compound & system & functional & remark & result \\
\hline
single layer of SnS-type SnSiSSe with Si and S in the upper sublayer and Sn and Se in the lower sublayer & optimized from a polar starting geometry & HSE06 on r2SCAN+rVV10 geometries & not checked against measurements; another form is lower than the polar one & valence band edge E$_v$ at the zone centre relative to the vacuum above the top surface -5.910 eV; E$_{CBM}$(Y) − E$_{vac}$ (top side) -4.656 eV \\
gaseous SiI(OMe)3 & name: iodotrimethoxysilane & G0W0@ωB97X-D3(BJ)//ωB97X-D3(BJ) & - & ionisation energy of occupied level 7, counted from the highest, degenerate levels grouped 15.4 eV; ionisation energy of occupied level 8, counted from the highest, degenerate levels grouped 15.6 eV; ionisation energy of occupied level 9, counted from the highest, degenerate levels grouped 16.0 eV; ionisation energy of occupied level 10, counted from the highest, degenerate levels grouped 16.1 eV; ionisation energy of occupied level 11, counted from the highest, degenerate levels grouped 16.9 eV; ionisation energy of occupied level 12, counted from the highest, degenerate levels grouped 18.2 eV \\